First-principles data

When NiO2 (Pnma) is calculated with r2SCAN+U+rVV10, the smallest vertical gap to the next band up among states near the conduction band edge is 0.11 eV, the minimum directional electron effective mass is 0.95 m0, the m*e along the heaviest axis is 1.13 m0, the splitting between the spin-up and spin-down conduction band minima is 0.00 eV, the vertical energy gap from the conduction band edge to the next band up is 0.39 eV and the smallest energy separation to the next band among states near the valence band maximum is 0.00 eV.